baddeleyite-type hafnium oxide, pair made of interstitial H and interstitial F, spin state with total moment 1 μB for defect charge -1 and 0 μB for defect charge -2, metastable form of the defect at charge -1 by DFT-HSE06 (remark: one charge is never the lowest (negative U); the pair isn't bound at some charges; the host also self-traps holes; from an extrapolated curve; such barriers missed their lab check, and real ones can be far lower) → ΔEb for hole capture, q = -2 (classical, from potential energy curves along the configuration coordinate) 0.37 eV